Calculated properties

Q: What does RPBE//rev-vdW-DF2 give for SiH3 adsorbed on Mo(321) precovered with 7.2 Cl per nm² (1.11 nm² cell) (remark: the same calculation in rev-vdW-DF2 missed its lab check on clean surfaces)?
A: The E_form using SiH4 gas and H2 gas as references is -0.95 eV and the weakening of adsorption relative to the clean surface (positive if weaker) is 0.94 eV.

Q: What does RPBE//rev-vdW-DF2 give for atomic N coadsorbed with 2.9 preadsorbed CH2CHCH2 per nm² on Ir(111) (A = 1.03 nm²) (remark: the same calculation in rev-vdW-DF2 missed its lab check on clean surfaces)?
A: The E_form using NH3 gas and H2 gas as references is 0.91 eV and the weakening of adsorption relative to the clean surface (positive if weaker) is 0.01 eV.

Task: estimate the RPBE//rev-vdW-DF2 result for CHNH2 adsorbate on NiAl(100), Al-terminated (remark: the same calculation in rev-vdW-DF2 missed its lab check).
Answer: ΔE_form with CH4, NH3 and H2 gases as the energy reference 0.97 eV

Task: estimate the RPBE//rev-vdW-DF2 result for Rh(cod)Cp adsorbed on Rh(211) precovered with 1.1 (Cp) per nm² (1.78 nm² cell, cod: 1,5-cyclooctadiene) (remark: the same calculation in rev-vdW-DF2 missed its lab check on clean surfaces).
Answer: formation energy (against Rh(cod)Cp(g)) 1.36 eV and weakening of adsorption relative to the clean surface (positive if weaker) 1.18 eV